| Crystal | Symmetry | System | experimental value | Functional | Remark | Result |
|---|---|---|---|---|---|---|
| the reaction B2* → 2 B* on Si-terminated NbSi2(10-12) | - | - | - | rev-vdW-DF2 | not checked against measurements | reaction energy (each species adsorbed separately) -0.73 eV |
| non-crystalline In–Ga–Zn oxide with [In]:[Ga]:[Zn] = 1:1:2 | - | In atom (bonded to 5 O; 2.76 Å from the defect) at interstitial H (charge +1; as a hydroxyl; nearest metals Zn at 2.5 Å, Zn at 2.6 Å, In at 2.8 Å, Zn at 2.8 Å and Zn at 2.9 Å) | - | DFT-r2SCAN | not checked against measurements; a learned potential made the glass; without the cell's charged background, about 0.2 eV higher per unit of positive charge; with the core hole its sign may differ | initial-state In 1s binding-energy shift (relative to its element's mean in the defect-free film) 0.24 eV; initial-state In 1s binding-energy shift (relative to the same atom without the defect) 0.35 eV |
| hydroxylated ZrO2 (monoclinic) (-111), 4.5 bridging OH/nm^2 | - | reaction OH* + MeSO3H → O3SMe* + H2O (surface group's replacement), 1.33 nm² surface cell | - | ωB97M-V//r2SCAN+rVV10 | not checked against measurements | adsorption energy before reaction (negative if bound) -1.24 eV |
| gas-phase dissociation Et2S2⁻ → CH3CH2SSCH2CH2⁻ (as loosely held pieces) + H | - | parent molecule: diethyl disulfide | - | ωB97M-V//ωB97X-D3(BJ) | not checked against measurements | dissociation energy at 0 K 2.25 eV |
| β-Si3N4 | P63/m | Cr on Si's site, charge -2, spin 2, about Cs symmetry, nucleus: Si with 4 N at 1.66 to 1.75 Å, 3.01 Å from the atom with the most spin, mean of 2 alike | - | DD-PBE0 on HSE06 geometries | the isotropic part lacks core polarization | isotropic ²⁹Si hyperfine coupling a -7.07 MHz; axial ²⁹Si hyperfine coupling b (A∥ = a + 2b) -0.60 MHz |
| Ruddlesden-Popper form of Sr2TiO4 | - | (001) film clamped to the lattice of SrVO3, space group I4/mmm, the ideal Ruddlesden-Popper cell's axes a ≤ b, single domain at 0 K and fixed strain | - | DFT (LDA) | the same calculation in r2SCAN+rVV10 missed its lab check | mean static permittivity 37.2; static permittivity normal to the film 20.7; static permittivity along a 45.5; static permittivity along b 45.5; static permittivity along c 20.7 |
| isolated neutral Na–Xe atom pair | - | interaction energy as a fraction of the bare internuclear repulsion, lowest state identified | - | scalar-relativistic r2SCAN | not checked against measurements | screening function (0.6 Å apart) 0.0474; screening function (0.7 Å apart) 0.0346; screening function (0.8 Å apart) 0.0247; screening function (0.9 Å apart) 0.0175; screening function (1 Å apart) 0.0126; screening function (1.1 Å apart) 0.00937 |
| glassy Ga2O3 | - | O atom (neighbours Ga at 1.84 Å (which has 4 O), Ga at 1.90 Å (5 O), Ga at 1.94 Å (3 O); 2.7 Å from the defect) at an O vacancy (charge +1; the missing O was bonded to 3 Ga; nearest metals Ga at 1.9 Å, Ga at 2.2 Å, Ga at 2.6 Å, Ga at 2.7 Å and Ga at 2.9 Å) | - | DFT-r2SCAN | not checked against measurements; a learned potential made the glass; this form is never the stable one in HSE06 | isotropic ¹⁷O hyperfine coupling -131 MHz; principal ¹⁷O hyperfine value (smallest in size) -121 MHz; principal ¹⁷O hyperfine value (middle in size) -121 MHz; principal ¹⁷O hyperfine value (largest in size) -151 MHz |
| isolated neutral Fe–Nb atom pair | - | lowest state found, head-on (180° c.m. scattering), c.m. energies | - | scalar-relativistic PBE0 | not checked against measurements | distance of closest approach (at 1 eV) 1.587 Å; distance of closest approach (at 3 eV) 1.504 Å; distance of closest approach (at 10 eV) 1.367 Å; distance of closest approach (at 30 eV) 1.202 Å; distance of closest approach (at 100 eV) 0.988 Å; distance of closest approach (at 300 eV) 0.793 Å |
| gas-phase reaction AlCl2(NEtMe) → AlCl(NEtMe) + Cl | - | - | - | r2SCAN-D4//PBE0-D3(BJ) | not checked against measurements | bond dissociation enthalpy at 298 K 484.1 kJ/mol |
| isolated neutral He–Mn atom pair | - | pair energy minus the sum of the isolated-atom energies, lowest state found | - | scalar-relativistic Hartree-Fock | not checked against measurements | interaction energy (3.25 Å apart) 0.073 eV |
| the reaction Ti(cyclo[CCHCHCHCH])* → Ti* + cyclo[CCHCHCHCH]* on Si-terminated C54-TiSi2(111) | - | - | - | harmonic transition-state theory on optB88-vdW//rev-vdW-DF2 | the same calculation in rev-vdW-DF2 missed its lab check on barriers | log10 of the forward rate constant in s⁻¹ (200 °C) -10.0; log10 of the forward rate constant in s⁻¹ (300 °C) -5.8; log10 of the forward rate constant in s⁻¹ (400 °C) -2.9 |
| Co(0001) with 1/4 ML of substitutional Si in the topmost layer | - | - | - | r2SCAN+rVV10 | the added element's arrangement is assumed | work function 4.66 eV |
| isolated neutral F–Mn atom pair | - | interaction energy as a fraction of the bare internuclear repulsion, lowest state identified | - | scalar-relativistic r2SCAN | not checked against measurements | screening function (0.9 Å apart) 0.0135; screening function (1 Å apart) 0.00904; screening function (1.1 Å apart) 0.00546; screening function (1.2 Å apart) 0.00272; screening function (1.3 Å apart) 0.000762; screening function (1.4 Å apart) -0.000557 |
| aluminium nitride (AlN) | - | point defect Cl_i, charge +1, defect conc. 1E20 cm-3, w/o free-carrier scattering | - | r2SCAN + T-matrix and Boltzmann transport | this method missed its lab check on dopants that give free carriers; the defect's scattering is probably a little low | mean phonon-defect scattering rate (2 THz) 1.1 ns⁻¹; mean phonon-defect scattering rate (3 THz) 8.9 ns⁻¹; mean phonon-defect scattering rate (4 THz) 100 ns⁻¹; mean phonon-defect scattering rate (6 THz) 150 ns⁻¹; mean phonon-defect scattering rate (8 THz) 140 ns⁻¹; mean phonon-defect scattering rate (12 THz) 150 ns⁻¹ |
| gaseous BaI2 | - | name: barium diiodide | - | CCSD(T)//ωB97X-D3(BJ) | not checked against measurements | vertical ionization energy 8.65 eV; adiabatic ionization energy (the cation is rearranged) 7.88 eV; adiabatic electron affinity 1.23 eV |
| a bilayer of H-WSTe (S-W-Te from the bottom) on WSe2 with its upper layer shifted 7/12 of the cell's long diagonal from AbA AcA stacking | - | sites lettered from the bottom, anions in capitals, strained to a common lattice, AbA BaB is at 1/3 | - | r2SCAN+rVV10 | not checked against measurements | energy relative to AbA BaB stacking 18.61 meV per unit cell; interlayer spacing between the facing atomic planes 3.250 Å; electrostatic potential step (vacuum above minus below) 1393.1 mV |
| zinc-blende SiGe | F-43m | Pt on Si's site, an ordered alloy, net spin 1 μB at charge +1 and 2 μB at charge 0 | - | HISS + one-dimensional multiphonon theory with HSE06 coupling | the same atoms are lower as another defect; the spin is unsure; from an extrapolated curve; other routes probably dominate; such values missed their lab check badly, and real capture can be far faster | direct multiphonon capture cross-section at 300 K (hole capture at charge 0) 9.5e-17 cm² |
| Mo(110) (clean surface) | - | surface Mo atom (bonded to 10 Mo, and to Cl and Si of the adsorbate; 0.1 Å above the adsorbate-free surface's top heavy atom) beside the adsorbed product of the step SiH2Cl* → SiH2* + Cl* (earlier: SiH2Cl2 dissociates at its bond to Cl), at a coverage of 0.89/nm² | - | RPBE ΔSCF on r2SCAN+rVV10 geometries | its lab check passed, but had no case like this; the product may have lower forms | core-level Mo 3d5/2 binding energy (from the Fermi level, calibrated to one measured line) 227.85 eV; core-level Mo 3d5/2 binding-energy shift (relative to the substrate's own line) -0.04 eV |
| non-crystalline InGaZnO4 formed by cooling at 270 kelvin per picosecond | - | O atom (bonded to 2 In, 1 Ga and 1 Zn; to 1 In, 1 Ga and 1 Zn without the defect; 2.95 Å from the defect) at an O vacancy holding one H (charge +1; as H on metal; the missing O was bonded to 1 In and 2 Ga; nearest metals Ga at 1.8 Å, Ga at 2.0 Å, In at 2.5 Å, In at 3.2 Å and Zn at 3.2 Å) | - | LAK on r2SCAN geometries | such values missed their lab check; a learned potential made the glass; includes a lasting rearrangement of the glass | quadrupole coupling C_Q of ¹⁷O 3.38 MHz |
| Pt(acac)2 adsorbed on Pt(111) | - | acac: acetylacetonate | - | r2SCAN+rVV10//rev-vdW-DF2 | the same calculation in rev-vdW-DF2 missed its lab check | adsorption energy (negative if bound) -3.20 eV; formation energy (against Pt(s), CH4(g), H2O(g) and H2(g)) 10.54 eV |
| spinel CuRh2S4 | Fd-3m | - | a = 9.72 Å (spinel) | DFT-r2SCAN | - | lattice constant a 9.805 Å |
| gallium(III) antimonide (GaSb) | - | point defect Si_Ga, charge +1, defect conc. 1E20 cm-3, w/o free-carrier scattering | - | HSE06 (partly with r2SCAN force constants) + T-matrix and Boltzmann transport | the same calculation in r2SCAN missed its lab check on dopants that give free carriers; the defect's scattering is probably a little low | lattice thermal conductivity at 300 K (with only the defect's force-constant change) 37.5 W/(m K) |
| B-Ta2O5 | C2/c | interstitial Pt, in the growth that favours it most, with chemical potentials relative to the elements of 0 eV for Pt | - | r2SCAN with HSE06 band edges | a lower state may be missing; an unsure finite-size correction; not checked against measurements | formation energy with Fermi level at valence band top (charge +5) -7.86 eV; formation energy with Fermi level at valence band top (charge +4) -7.27 eV; formation energy with Fermi level in mid gap 2.21 eV |